Simulation summary

SrAu2Cd (R-3m) (on the lattice of SrAu2In) was studied in DFT-r2SCAN, where its theoretical band-gap energy equals 0.00 eV.
Within TASK, Ba2PI (P-3m1) is found to have a theoretical band-gap energy of 2.55 eV.
GeSiO4 (Cmmm) (+2% biaxial strain in the (001) plane, other dimensions held) was studied in DFT-HSE06, where its theoretical band-gap energy equals 4.78 eV.
NbTaMo4 (Cmmm) was studied in r²SCAN+rVV10, where its theoretical band-gap energy equals 0.00 eV.
Within DFT-HSE06, SrO2 (Cmcm) is found to have a theoretical band-gap energy of 4.45 eV.
NaGaS2 (I-42d) (on the lattice of AgGaS2) was studied in DFT-HSE06, where its theoretical band-gap energy equals 4.35 eV.
MgTiN2 (R-3m) was studied in DFT-HSE06, where its theoretical band-gap energy equals 1.28 eV.
SrMoO4 (Cmcm) was studied in DFT (LDA), where its theoretical band-gap energy equals 3.81 eV.